Simulation summary

Crystal & Symmetry & Case & Theory & Theoretical energy gap [eV] \\
\hline
Ge5Si & P3m1 & ε_[0001] = +0.8%, uniaxial & HSE06 & 1.0 \\